Na₂ThAs₂(10-11) [P-3m1, #164], 6.9 Å thick layer; HSE06; VBM depth below vacuum 3.31 eV
Rb₂PdH₄(100) [P4₂/mnm, #136], 8.7 Å thick layer; HSE06; VBM depth below vacuum 5.16 eV
Ga₂AlNP₂(100) [I-4m2, #119], 7.3 Å thick layer; AM05; VBM depth below vacuum 4.92 eV
BaCdBiF(100) [P4/nmm, #129], 9.3 Å thick layer; rev-vdW-DF2; VBM depth below vacuum 2.92 eV
Na₂PtS₂(010) [Immm, #71], 13.2 Å thick layer; HSE06; VBM depth below vacuum 5.41 eV
AgGaOS [P21/c], (001) surface, 5.8 Å film; LDA; VBM depth below vacuum 6.26 eV
AlZrTaO6 [P42nm], (100) surface, 9.3 Å film; LDA; VBM depth below vacuum 7.80 eV
β-InSe [P63/mmc], sheet, 1 layer; LDA; VBM depth below vacuum 6.19 eV